* clean ($\bar{1}$11) face of HfO$_2$ in the monoclinic phase, surface O atom (bonded to 2 Hf, and to P of the adsorbate; 0.1 Å above the adsorbate-free surface's top heavy atom) beside reacted PCl3 (split into Cl2P (on Hf and O) and Cl (on Hf)), adsorbate coverage of 0.76 per nm²: r²SCAN+rVV10 (remark: other products may be lower) shortest O–Hf bond 2.22 Å, longest O–Hf bond length 2.33 Å, r(O_surf–P_ads) 1.56 Å